orthorhombic YLuS3 [No. 63], (110) facet, film thickness 14.3 Å
functional: HSE06
surface energy γ: 1.02 J/m^2

monoclinic LiCO2 [No. 14]
functional: PBEsol
calculated widest band gap in the vicinity of the Fermi level: 3.876 eV
calculated E_LUMO − E_HOMO: 3.876 eV

hexagonal Hf5Si3 [No. 193], point defect Ti_Si, 1 out of 12
functional: HSE06
energy of substitution: 3.27 eV

cubic Hf6Ga2N [No. 225]
functional: rMS-RPBEl
D(E) averaged from about 0.4 eV below to about 0.4 eV above E_F: 0.739 states/eV per atom

Ba3Ti2PbO9 [Amm2], neutral Pb interstitial, 30-atom cell, from the pure elements
functional: r²SCAN
remark: doubtful: the cell, or its vacuum, may be too small for this result
ΔE_f: 8.65 eV

monoclinic Ti2HgBr4 [No. 12], (010) facet, film thickness 5.2 Å
functional: HISS
calculated direct gap E_g,dir: 1.940 eV

tetragonal ordered AuBr0.5I0.5 [No. 101], nanosheet, 1-layer
functional: r2SCAN+D3(BJ)
orientationally averaged effective hole mass (harmonic average): 0.438 mₑ

Zr3CoGe2 [Pnma], (100) surface, 16.0 Å film
functional: r²SCAN
surface energy γ: 1.75 J/m^2

triclinic YPSe4 [No. 2]
functional: HISS
remark: doubtful
orientationally averaged effective hole mass (harmonic average): 1.056 mₑ

monoclinic SrZrO3 (strontium zirconate) [No. 15], (001) facet, film thickness 8.3 Å
functional: HSE06
surface energy γ: 0.90 J/m^2

Nb2CrPt9 [P4/mmm], neutral Pt vacancy (site 3 of 4), 24-atom cell, from the pure elements
functional: PBEsol
ΔE_f: 2.17 eV

Bi6Se4S2Te3 [P-1]
functional: HSE06+D3
orientationally averaged effective hole mass (harmonic average): 0.659 mₑ